Compound & Space group & Theory & Remark & Formation energy [eV/atom] \\
\hline
Y$_{2}$Sc$_{3}$In$_{2}$N$_{7}$ & I4mm, No. 107 & HSE06 & doubtful: it includes the strain energy of another functional's geometry & -1.34 \\
La$_{4}$ZrSc$_{3}$Bi$_{2}$Sb$_{2}$ & C2, No. 5 & PET-OMat-S (machine-learned potential) & - & -0.74 \\
Ti4TaRu5 & P4/mmm & r²SCAN & - & -0.76 \\
Ba₆SbAsCl₂Br₄ & I4/mmm & PBEsol & - & -1.96 \\
LaRhGe$_{2}$ & Cmcm, No. 63 & r2SCAN+D3(BJ)-ATM & - & -0.95 \\
cesium lead iodide dibromide & Pmn2$_{1}$, No. 31 & r²SCAN & - & -1.52 \\
YAuAgIn & F$\bar{4}$3m, No. 216 & PBEsol & - & -0.59 \\
SiSn & Pnnm & MACE-MPA-0 (machine-learned potential) & - & 0.13 \\